Task: estimate the r2SCAN result for Sr_Hf-V_O in monoclinic HfO₂ in P2₁/c, #14 (0 charge state, on the oxygen site with 3 hafnium neighbors between 2.04 and 2.14 Å).
Answer: net atomic charge from Bader analysis for one O atom 5.0 Å from the center of the defect -1.33 e

Q: What does r2SCAN give for B on Si's site next to a vacancy of O in HfSiO4 in I41/amd (charge +1)?
A: The net atomic charge from Bader analysis for one O atom 3.3 Å from the center of the defect is -1.49 e, the net atomic charge from Bader analysis for one Hf atom 3.4 Å from the center of the defect is 2.73 e, the net atomic charge from Bader analysis for one Hf atom 3.8 Å from the center of the defect is 2.73 e, the q_Bader(O) averaged over 4 atoms 3.9 Å from the defect center is -1.48 e, the net atomic charge from Bader analysis for one O atom 4.0 Å from the center of the defect is -1.48 e and the net atomic charge from Bader analysis for one Si atom 4.9 Å from the center of the defect is 3.18 e.

Q: What does r2SCAN on r2SCAN+rVV10 geometries give for an O atom (bonded to S) of intact adsorbed MeSO3H on hydroxylated monoclinic ZrO2(-111), with 4.5 bridging OH per nm² (coverage 0.75 per nm²) (remark: at best metastable, as a reacted form is lower; a bond of the surface opens)?
A: The ground-state partial charge on O from Bader analysis is -1.32 e, the Bader charge on core-ionised O, counting the hole's positive charge is -0.72 e and the change in adsorbate Bader electron population from the ground state to the core-hole state (overestimates electron transfer) is 0.11.

Task: estimate the r2SCAN on r2SCAN+rVV10 geometries result for a surface O atom (bonded to Si, and to Si of the adsorbate; 0.1 Å above the adsorbate-free surface's top heavy atom) beside the adsorbed product of the step O-SiH(NMe2)2* + NH3 → O-SiH(NH2)(NMe2)* + HNMe2 (earlier: SiH(NMe2)3 binds at O-H and loses NMe2 as HNMe2) on hydroxylated α-cristobalite SiO₂(101) (single silanols, 4.9 OH/nm²) (θ = 0.61 nm⁻²) (remark: the product may have lower forms).
Answer: ground-state partial charge on O from Bader analysis -1.63 e and Bader charge on core-ionised O, counting the hole's positive charge -0.91 e

Task: estimate the r2SCAN result for Be on Ga's site next to Si on Ga's site in β-Ga2O3 in C2/m (charge 0, on the Ga site with 4 O at 1.84 to 1.87 Å, atom: O with 1 Si at 1.64 Å, 1 Be at 1.78 Å and 1 Ga at 2.02 Å, 1.6 Å from the defect).
Answer: ground-state q_Bader(O) -1.57 e and O Bader charge variation ΔQ with respect to the perfect lattice -0.27 e

Task: estimate the r2SCAN on r2SCAN+rVV10 geometries result for a surface O atom (bonded to Al, and to W of the adsorbate; 0.7 Å above the adsorbate-free surface's top heavy atom) beside the adsorbed product of the step O-H* + WCl5 → O-WCl4* + HCl on hydroxyl-terminated α-Al₂O₃(0001) at a bridging OH coverage of 15.3 nm⁻² (θ = 0.73 nm⁻²) (remark: the product may have lower forms).
Answer: ground-state partial charge on O from Bader analysis -1.01 e and Bader charge on core-ionised O, counting the hole's positive charge -0.66 e

Task: estimate the r2SCAN on r2SCAN+rVV10 geometries result for a surface O atom (bonded to H and Zn, and to Al of the adsorbate; donating an H bond to O; 0.6 Å above the adsorbate-free surface's top heavy atom) beside reacted AlEt3 (split into C4H10Al (on O) and C2H5 (on Zn)) on hydroxylated wz-ZnO(0001) (5.6 μ-OH nm⁻²) (θ = 0.92 nm⁻²) (remark: the slab has an unscreened polarization field; other products may be lower).
Answer: ground-state partial charge on O from Bader analysis -1.46 e and Bader charge on core-ionised O, counting the hole's positive charge -0.89 e